crystal, space group, case, theory, electron effective mass [m0]
boron nitride (BN), P63/mmc, +3.6% biaxial strain in the (0001) plane, r2SCAN, 0.57